Calculated properties

Within r2SCAN+rVV10//rev-vdW-DF2, the reaction Rh(C2H4)(acac)* → Rh(acac)* + C2H4* on Rh(100) (acac: acetylacetonate) (remark: the same calculation in rev-vdW-DF2 missed its lab check) is found to have an activation barrier from the adsorbed reactant of 0.63 eV. Within HSE06 ΔSCF on r2SCAN geometries, the metal atom (of those within 4 Å) whose 1s level changes most at interstitial H (charge +1) in amorphous In-Ga-Zn oxide (In:Ga:Zn = 3:1:2) (remark: not checked against measurements; a learned potential made the glass; without the cell's charged background, about 0.2 eV higher per unit of positive charge; some sites include a lasting rearrangement of the glass) is found to have a core-level Zn 2p binding-energy shift (relative to its element's mean in the defect-free film, mean over 11 sites where that is Zn) of 0.12 eV, a core-level Zn 2p binding-energy shift (relative to its element's mean in the defect-free film, lowest of 11 sites where that is Zn) of -0.52 eV, a core-level Zn 2p binding-energy shift (relative to its element's mean in the defect-free film, highest of 11 sites where that is Zn) of 0.49 eV, a core-level Zn 2p binding-energy shift (relative to its element's mean in the defect-free film, mean over the 7 sites where it's bonded to 4 O) of 0.15 eV and a core-level Zn 2p binding-energy shift (relative to its element's mean in the defect-free film, mean over the 4 sites where it's bonded to 5 O) of 0.08 eV.